DFT results

Formula, Space group, Case, Functional, Vacancy-induced Δμ_tot [Bohr magnetons]
O32PtTi15, Fmmm, neutral O vacancy (V(O)), DFT (r2SCAN), 0.00
Hf13Mo3N16, Cmmm, neutral N vacancy (V(N)), DFT (r2SCAN), 0.00
LiSbTe2, R-3m, neutral Sb vacancy (V(Sb)), r2SCAN+rVV10, 0.00
Al5Co3MnNi, R3m, neutral Mn vacancy (V(Mn)), DFT (r2SCAN), -5.81
Ca2YAgAsBr5, P-3m1, neutral Br vacancy, r2SCAN+rVV10, 1
NaBe4NbO7, P63mc, neutral Nb vacancy, DFT (r2SCAN), 1
CoLiO8V4, R-3m, neutral O vacancy (Vac(O)), DFT (r2SCAN), 0.00
Mg2P6Se9Zn16, F222, neutral Zn vacancy (V(Zn)), r2SCAN+rVV10, 0.00
Ga4MnRh3, I4/mmm, neutral Mn vacancy (V(Mn)), DFT (r2SCAN), 3.35
BiLiSr2Te, P6_3/mmc, neutral Te vacancy (V(Te)), r2SCAN+rVV10, 0.00
O24SiSr23, Pm, neutral Sr vacancy (V(Sr)), DFT (r2SCAN), 0.00
AlCd4InMg12Se18Tl2, P1, neutral Cd vacancy (V(Cd)), DFT (r2SCAN), 0.00
BiLiS2, Fdd2, neutral Bi vacancy (V(Bi)), DFT (r2SCAN), 0.00
HfZr4N4, I4/m, neutral N vacancy, DFT (r2SCAN), 0.00
B5C7Si7, Cm, neutral Si vacancy (V(Si)), DFT (r2SCAN), 0.00
lithium gallate, Pna2_1, neutral O vacancy (V(O)), DFT (r2SCAN), 0.00
CuNaSb2Sr4Te2, Pmmn, neutral Te vacancy (V(Te)), r2SCAN+rVV10, 0.00
ZrAuIn, F-43m, neutral In vacancy, DFT-LDA, 0.00
Al3C3Hf2V4, C2/c, neutral C vacancy (Vac(C)), DFT (r2SCAN), 0.00
AgIn3Se5, P1, neutral Ag vacancy (V(Ag)), r2SCAN+rVV10, 0.00
NiV9O15, P-1, neutral O vacancy, DFT (r2SCAN), 2
Au2BiLa4Sc, I4/mcm, neutral Bi vacancy (V(Bi)), r2SCAN+rVV10, 0.47
double perovskite Ba2CaO6Te, -, neutral O vacancy (V(O)), DFT (r2SCAN), 0.00
Ag4Be8Si3O16, P-3m1, neutral O vacancy, hybrid DFT (HSE06), 0.00